Computed values

## polar orthorhombic (space group No. 29) Hf0.5Zr0.5O2 with Ge on 6.25% of cation sites and uncompensated V_O on 3.12% of the O sublattice, zero stress, single Hf15Zr15Ge2O62 SQS cell, homogeneous polarization switching with polar and spacer layers interchanged
GGA-PBEsol results
remark: the same calculation in r2SCAN+rVV10 missed its lab check; real films switch at far lower fields
intrinsic coercive field from the path's steepest slope (forward): 10.6 MV/cm
intrinsic coercive field from the path's steepest slope (backward): 4.6 MV/cm

## polar orthorhombic (Pca21) HfO2 with Al on 12.5% of the cation sites and compensating vacancies on 3.12% of the O sites, with the dopants filling adjacent cation planes in turn, normal to the polar phase's c axis, stress-free, Hf28Al4O62 cell, uniform polarization reversal with oxygen crossing the cation planes, through Pbcm
r2SCAN meta-GGA results
remark: the same calculation in r2SCAN+rVV10 missed its lab check; real films switch at far lower fields
intrinsic coercive field from the path's steepest slope (forward): 15.6 MV/cm
intrinsic coercive field from the path's steepest slope (backward): 15.6 MV/cm

## polar orthorhombic (Pca21) ZrO2 with Sc on 6.25% of the cation sites and compensating vacancies on 1.56% of the O sites, (111) film at +1% biaxial strain, one quasi-random Zr30Sc2O63 cell, uniform polarization reversal with the polar and spacer layers swapping roles
r2SCAN+rVV10 results
remark: this method missed its lab check; real films switch at far lower fields
intrinsic coercive field from the path's steepest slope (forward): 7.5 MV/cm
intrinsic coercive field from the path's steepest slope (backward): 6.5 MV/cm

## polar orthorhombic (Pca21) ZrO2 with Y on 6.25% of the cation sites and compensating vacancies on 1.56% of the O sites, (001) film at 0% biaxial strain, one quasi-random Zr30Y2O63 cell, uniform polarization reversal through the tetragonal structure
r2SCAN meta-GGA results
remark: the same calculation in r2SCAN+rVV10 missed its lab check; real films switch at far lower fields
intrinsic coercive field from the path's steepest slope (forward): 7.7 MV/cm
intrinsic coercive field from the path's steepest slope (backward): 5.3 MV/cm

## layered Y-doped Pca2₁ HfO2, Y on 6.25% of cation sites filling adjacent cation planes ⊥ b in turn, with compensating vacancies on 1.56% of O sites, Pbcm-mediated uniform switching, O displaced through the metal planes, Hf30Y2O63 supercell, no external stress
r2SCAN+rVV10 results
remark: this method missed its lab check; real films switch at far lower fields
intrinsic coercive field from the path's steepest slope (forward): 18.5 MV/cm
intrinsic coercive field from the path's steepest slope (backward): 18.4 MV/cm

## wurtzite GaN with Y on 16.7% of the cation sites, (0001) film at -1% biaxial strain, one quasi-random Ga40Y8N48 cell, uniform polarization reversal through the layered hexagonal structure
DFT-LDA results
remark: the same calculation in r2SCAN+rVV10 missed its lab check; real films switch at far lower fields
intrinsic coercive field from the path's steepest slope (forward): 40.4 MV/cm
intrinsic coercive field from the path's steepest slope (backward): 40.3 MV/cm

## polar orthorhombic (Pca21) ZrO2 with Sr on 3.12% of the cation sites and compensating vacancies on 1.56% of the O sites, (111) film at +2% biaxial strain, one quasi-random Zr31SrO63 cell, uniform polarization reversal with the polar and spacer layers swapping roles
GGA-PBEsol results
remark: the same calculation in r2SCAN+rVV10 missed its lab check; real films switch at far lower fields
intrinsic coercive field from the path's steepest slope (forward): 5.8 MV/cm
intrinsic coercive field from the path's steepest slope (backward): 6.0 MV/cm

## wurtzite GaN with Gd on 8.33% of the cation sites, (0001) film at +3% biaxial strain, one quasi-random Ga44Gd4N48 cell, uniform polarization reversal through the layered hexagonal structure
r2SCAN+rVV10 results
remark: this method missed its lab check; real films switch at far lower fields
intrinsic coercive field from the path's steepest slope (forward): 31.3 MV/cm
intrinsic coercive field from the path's steepest slope (backward): 31.3 MV/cm

## polar orthorhombic (Pca21) Hf0.5Zr0.5O2 with Ti on 6.25% of the cation sites, (111) film at -2% biaxial strain, one quasi-random Hf15Zr15Ti2O64 cell, uniform polarization reversal through the tetragonal structure
r2SCAN+rVV10 results
remark: this method missed its lab check; real films switch at far lower fields
intrinsic coercive field from the path's steepest slope (forward): 11.2 MV/cm
intrinsic coercive field from the path's steepest slope (backward): 10.2 MV/cm

## polar orthorhombic Hf0.5Zr0.5O2 whose cation sites are 6.25% Gd and 3.12% Ce, with 1.56% of the O sites vacant to compensate, zero stress, single Zr15Hf14Gd2CeO63 SQS cell, homogeneous polarization switching with polar and spacer layers interchanged
r2SCAN meta-GGA results
remark: the same calculation in r2SCAN+rVV10 missed its lab check; real films switch at far lower fields
intrinsic coercive field from the path's steepest slope (forward): 10.1 MV/cm
intrinsic coercive field from the path's steepest slope (backward): 6.6 MV/cm

## polar Pca2₁ phase of HfO2 with 6.25 cat.% Ce, biaxially strained (+1%) (111) film, single Hf30Ce2O64 SQS, coherent polarization reversal, O-crossing path through Pbcm (cation planes traversed)
DFT-LDA results
remark: the same calculation in r2SCAN+rVV10 missed its lab check; real films switch at far lower fields
intrinsic coercive field from the path's steepest slope (forward): 18.9 MV/cm
intrinsic coercive field from the path's steepest slope (backward): 19.3 MV/cm

## polar Pca2₁ Hf0.5Zr0.5O2 containing Mg on 3.12% of cation sites together with compensating O-site vacancies on 1.56% of O sites, biaxially strained (-3%) (001) film, single Zr16Hf15MgO63 SQS, coherent polarization reversal, O-crossing path through Pbcm (cation planes traversed)
r2SCAN+rVV10 results
remark: this method missed its lab check; real films switch at far lower fields
intrinsic coercive field from the path's steepest slope (forward): 17.0 MV/cm
intrinsic coercive field from the path's steepest slope (backward): 17.7 MV/cm